Compound	Space group	Functional	Remark	Result
K3GaF6	R-3	r2SCAN meta-GGA	-	calculated lowest direct bandgap 7.17 eV
C4H12F2Ga2N2O8P2	P-1	HSE06 hybrid DFT	-	calculated lowest direct bandgap 6.84 eV; calculated band-gap energy (incl. SOC) 6.84 eV
LiPd(IO3)4	P-1	r2SCAN+rVV10	-	calculated lowest direct bandgap 1.11 eV; calculated band-gap energy (incl. SOC) 1.08 eV
Sr3ZnGe2O8	P-3m1	HSE06 hybrid DFT	-	calculated lowest direct bandgap 5.22 eV; calculated band-gap energy (incl. SOC) 5.14 eV
sodium thiocyanate (NaSCN)	Pnma	r2SCAN meta-GGA	-	calculated lowest direct bandgap 4.69 eV
Ag2MgFeF7 weberite	-	HSE06 hybrid DFT	-	calculated lowest direct bandgap 3.55 eV
KNaMnBr4	P2_1/m	HSE06 hybrid DFT	-	calculated lowest direct bandgap 4.64 eV
Ca[B(OH)4]2·2H2O	P2/c	r2SCAN+rVV10	-	calculated lowest direct bandgap 6.12 eV
LaErPdTe3	P2_1/m	HSE06 hybrid DFT	4f levels left out	calculated lowest direct bandgap 0.25 eV
Mg3ZnO4	R-3m	HSE06 hybrid DFT	-	calculated lowest direct bandgap 5.23 eV; calculated band-gap energy (incl. SOC) 5.19 eV
Sr2ZnN2	I4/mmm	GW (G0W0@r2SCAN)	-	calculated lowest direct bandgap 1.98 eV; QP weight at the VBM 0.72; quasiparticle weight at the conduction band minimum 0.78; calculated band-gap energy (incl. SOC) 1.95 eV; calculated SOC-corrected minimum direct gap 1.95 eV
K2ClF6	C2/m	HSE06 hybrid DFT	-	calculated lowest direct bandgap 1.92 eV
BiHgCl3	P-1	r2SCAN+rVV10	-	calculated lowest direct bandgap 2.01 eV; calculated band-gap energy (incl. SOC) 1.27 eV
Li2AmO3	Cmmm	HSE06 hybrid DFT	-	calculated lowest direct bandgap 1.78 eV
Ba3Sc2NpO9	P-3m1	HSE06 hybrid DFT	-	calculated lowest direct bandgap 3.63 eV
Na2MnI5	Cm	HSE06 hybrid DFT	-	calculated lowest direct bandgap 0.39 eV